Simulation summary

compound & case & functional & remark & result \\
\hline
O diffusion along the Σ5 (310)[001] symmetric tilt grain boundary in bcc Mo & - & RPBE & the same calculation in r2SCAN missed its lab check & Q ∥ [001] (incl. any defect formation) 0.71 eV; Q ∥ [1$\bar{3}$0] (incl. any defect formation) 0.85 eV \\
hydrogen-free a-SiOC containing 9 at.% carbon (Si$_{42}$C$_{10}$O$_{64}$ cell) & one CH4 molecule, at one cell's lowest site, centred 3.15 Å from the nearest atom of the undisturbed glass, closest contact H to O 2.77 Å & r²SCAN+rVV10 & not checked against measurements; the glass is a bond-switching model & incorporation energy E$_{inc}$ (free-gas reference, negative means bound) -0.37 eV; ΔZPE of dissolution 0.04 eV \\
hcp elemental ruthenium & migration of the Pd$_{\mathrm{Ru}}$–V$_{\mathrm{Ru}}$ pair, path: the lowest for long-range travel & RPBE & a rival form or path lies close; the same calculation in PBEsol missed its lab check & lowest principal value of the migration dipole tensor, P$_{saddle}$ − ⟨P$_{ground}$⟩ with the ground state averaged over its orientations (positive when it dilates the lattice) 0.9 eV; middle eigenvalue of ΔP = P$_{saddle}$ − ⟨P$_{ground}$ state⟩, with ⟨ ⟩ the average over orientations (positive for lattice expansion) 1.4 eV; highest principal value of the activation elastic dipole tensor (saddle point minus orientation-averaged ground state, positive for expansion) 12.6 eV \\
amorphous SiO$_2$ with a surface OH density of 4.1 nm⁻² & band of the symmetric C-H stretch of CH3 bonded to Si (2 modes per cell) at the reacting site after the step O-H* + SiMe3Cl → O-SiMe2Cl* + CH4, 1.5 nm² cell & r²SCAN+rVV10 & not checked against measurements; one small patch, and a learned potential made the glass; the product may have lower forms & IR band intensity per simulation cell (electric field along the surface normal) 0.4 km/mol \\